Calculated properties

adsorbed SiH3N(CH3)2 on Si-terminated Mo3Si(110) carrying 16.3 pre-adsorbed O per nm², slab cell with a surface area of 1.35 nm² by rev-vdW-DF2 (remark: the surface itself rearranges; the layer rearranges into a lower form than its reference; it may split as it lands; the search may have missed a lower arrangement of the layer; may include a further rebuilding of the surface) → minimum adsorbate–surface N–Si distance 1.87 Å, longest C–N bond in the adsorbed species 1.52 Å, N–Si bond length in the adsorbate 1.86 Å, longest Si–H bond in the adsorbed species 1.49 Å